1. cubic Y2O3 (Ia-3), interstitial O next to interstitial O, in its lowest form at each charge: r²SCAN (remark: not checked against measurements) relaxation volume in charge state -2 with the Fermi level at the valence band maximum 17.9 Å^3, relaxation volume (charge state -2, electron reservoir at the CBM) 9.2 Å^3, lower bound over defect orientations of the formation energy change per unit tensile biaxial strain in the (001) plane, charge -2, Fermi level at VBM -200 meV/%, biaxial strain coefficient of the defect formation energy ((001) plane, tensile positive), highest value over all orientations, charge state -2, Fermi energy at the valence-band edge -137 meV/%, strain derivative of the defect formation energy for uniaxial stress along [110] (tensile strain positive), charge state -2, EF at the VBM, minimum over defect orientations -129 meV/%, formation energy change per unit tensile strain under [110] uniaxial stress, highest value over orientations, q = -2, EF at the valence band maximum -32 meV/%
2. beta-Ga2O3 (C2/m), N on O's site next to a vacancy of Ga, in its lowest form at each charge: HSE (remark: not checked against measurements) relaxation volume in charge state +3 with the Fermi level at the valence band maximum -0.1 Å^3, relaxation volume (charge state +3, electron reservoir at the CBM) 22.1 Å^3
3. rutile SnO2 (P42/mnm), interstitial O, in its lowest form at each charge: r²SCAN (remark: not checked against measurements) V_rel (q = 0) 5.9 Å^3, slope of the defect formation energy versus biaxial strain in the (001) plane (tensile positive) for charge state 0 -47 meV/%, dE_f/dε (uniaxial stress ∥ [100], tensile ε > 0, q = 0) -9 meV/%
4. Ag (No. 225), V_Ag at the (111) ISF: r2SCAN (VASP) defect relaxation volume away from the fault, in the bulk-like region -5.1 Å^3
5. diamond cubic Si (Fd-3m), interstitial vanadium (V, which isn't a vacancy), in its lowest form at each charge: r²SCAN (remark: the spin is unsure) relaxation volume in charge state +1 with the Fermi level at the valence band maximum 6.3 Å^3, relaxation volume (charge state +1, electron reservoir at the CBM) 3.4 Å^3, dE_f/dε_∥ ((001) biaxial strain, tension positive, charge state +1, EF = E_VBM) -48 meV/%, strain coefficient of the formation energy for uniaxial stress along [110], tension positive, charge state q = +1, EF = VBM -22 meV/%
6. monoclinic HfO2 (P21/c), Pd on Hf's site, in its lowest form at each charge: HSE (remark: not checked against measurements) V_rel (q = 0) -1.8 Å^3, slope of the defect formation energy versus biaxial strain in the (001) plane (tensile positive) for charge state 0 103 meV/%, dE_f/dε (uniaxial stress ∥ [100], tensile ε > 0, q = 0) 2 meV/%
7. TaC (No. 225), one H atom captured by the C monovacancy, H next to 6 Ta: r²SCAN (remark: rough, from a coarse k-mesh) relaxation volume -1.4 Å^3
8. SiC (No. 186), Pb_Si at the (0001) double Shockley stacking fault (2SSF) of type (6,2), 4H polytype, Zhdanov numbers counted towards the Si face, charge 0: r2SCAN (VASP) defect relaxation volume away from the fault, in the bulk-like region 12.4 Å^3
9. alpha-quartz SiO2 (No. 154), Pt substituting for Si, in its lowest form at each charge: HSEsol (remark: the spin is unsure; not checked against measurements) relaxation volume in charge state +1 with the Fermi level at the valence band maximum -1.9 Å^3, relaxation volume (charge state +1, electron reservoir at the CBM) 14.8 Å^3
10. ScAl (No. 221), off-center Cl on the Al site: r²SCAN ΔV_rel, 216-site supercell 12.5 Å^3, d_min(defect–Al) 2.43 Å, displacement of the Cl defect atom from its site center 1.22 Å, Bader charge of the Cl defect atom -1.16 e
11. hcp Ru (P63/mmc), Ni on Ru's site next to a vacancy of Ru, in the lowest form on its migration path: GGA-PBEsol (remark: a rival form or path lies close; this method missed its lab check) relaxation volume -6.3 Å^3
12. theta-CuAl2 (No. 140), Au substituting for Al: RPBE (remark: not checked against measurements) relaxation volume 1.7 Å^3, rate of change of formation energy with (001) in-plane biaxial tensile strain -50 meV/%, strain derivative of the defect formation energy under uniaxial tension along [100] -16 meV/%
13. β-Si3N4, Pb substituting for Si, in its lowest form at each charge: r²SCAN (remark: not checked against measurements) relaxation volume in charge state -2 with the Fermi level at the valence band maximum 12.1 Å^3, relaxation volume (charge state -2, electron reservoir at the CBM) 7.5 Å^3, dE_f/dε_∥ ((001) biaxial strain, tension positive, charge state -2, EF = E_VBM) -410 meV/%, strain derivative of the defect formation energy for uniaxial stress along [100] (tensile strain positive), charge state -2, EF at the VBM, minimum over defect orientations -284 meV/%, formation energy change per unit tensile strain under [100] uniaxial stress, highest value over orientations, q = -2, EF at the valence band maximum 34 meV/%
14. C (No. 227), substitutional Zn dopant, in its lowest form at each charge: HSE relaxation volume in charge state -2 with the Fermi level at the valence band maximum 10.5 Å^3, relaxation volume (charge state -2, electron reservoir at the CBM) 8.8 Å^3, dE_f/dε_∥ ((001) biaxial strain, tension positive, charge state -2, EF = E_VBM) -544 meV/%, strain coefficient of the formation energy for uniaxial stress along [110], tension positive, charge state q = -2, EF = VBM -269 meV/%
15. Al3Hf (I4/mmm), Hf on Al's site, site of multiplicity 4 and symmetry -4m2, D022 structure: r²SCAN ΔV_rel, 108-site supercell 9.5 Å^3, QTAIM charge of the Hf antisite atom 0.69 e
16. Ni2Al3 (P-3m1), W on Al's site, the 1a Al site: r²SCAN ΔV_rel, 180-site supercell 4.0 Å^3, d_min(defect–Ni) 2.42 Å, Bader charge of the W defect atom 0.43 e